Computed values

Calculations on one F atom captured by the Mo monovacancy in MoN (molybdenum mononitride) [Pnma] with RPBE on rescaled r2SCAN geometries (remark: not checked against measurements) yield a base-10 logarithm of the number of vacancies per host atom needed to bind half of the fluorine atoms at 100 °C of -28.8, a base-10 logarithm of the number of vacancies per host atom needed to bind half of the fluorine atoms at 400 °C of -16.2 and a base-10 logarithm of the number of vacancies per host atom needed to bind half of the fluorine atoms at 800 °C of -10.4.

With RPBE on rescaled r2SCAN geometries, we obtain for F trapped at a vacancy of W in WSi2 [I4/mmm] (remark: not checked against measurements) a base-10 logarithm of the number of vacancies per host atom needed to bind half of the fluorine atoms at 100 °C of -58.7, a base-10 logarithm of the number of vacancies per host atom needed to bind half of the fluorine atoms at 400 °C of -32.5 and a base-10 logarithm of the number of vacancies per host atom needed to bind half of the fluorine atoms at 800 °C of -20.4.

With r2SCAN+rVV10 on rescaled r2SCAN geometries, we obtain for F trapped at a vacancy of W in W2C [P-31m] (remark: not checked against measurements) a base-10 logarithm of the number of vacancies per host atom needed to bind half of the fluorine atoms at 100 °C of -26.8, a base-10 logarithm of the number of vacancies per host atom needed to bind half of the fluorine atoms at 400 °C of -14.9 and a base-10 logarithm of the number of vacancies per host atom needed to bind half of the fluorine atoms at 800 °C of -9.4.

With r2SCAN+rVV10 on rescaled r2SCAN geometries, we obtain for F bound to a monovacancy in Os (osmium) [P6₃/mmc] (remark: not checked against measurements) a base-10 logarithm of the number of vacancies per host atom needed to bind half of the fluorine atoms at 100 °C of -74.4, a base-10 logarithm of the number of vacancies per host atom needed to bind half of the fluorine atoms at 400 °C of -41.5 and a base-10 logarithm of the number of vacancies per host atom needed to bind half of the fluorine atoms at 800 °C of -26.3.